First-principles data

Crystal  System  Functional  Remark  ⁶⁹Ga isotropic HFC constant [MHz]  ⁶⁹Ga principal hyperfine coupling (smallest in magnitude) [MHz]  Principal value of A(⁶⁹Ga) with the second-largest magnitude [MHz]  Largest-magnitude principal value of the ⁶⁹Ga hyperfine tensor [MHz]
amorphous In-Ga-Zn oxide (In:Ga:Zn = 1:3:2)  Ga atom (neighbours O at 1.81, 1.83, 1.88 and 1.91 Å; nearest metal Zn at 2.85 Å; 4.44 Å from the defect) at an O vacancy (charge +1; the missing O was bonded to 1 Ga and 3 Zn; nearest metals Zn at 1.4 Å, Ga at 1.6 Å, Ga at 3.2 Å, Zn at 3.2 Å and Ga at 3.6 Å)  r2SCAN  not checked against measurements; a learned potential made the glass; this method's Ga and In couplings were 30 to 70% too small in two measured radicals; the isotropic part lacks core polarization; this form is never the stable one in HSE06  26.6  24.8  25.4  29.4